- AlInN2 (P3m1): RPBE (remark: doubtful: the cell and its end members may not have kept one structure) mixing enthalpy with respect to P63mc AlN and P63mc InN 127.0 meV per atom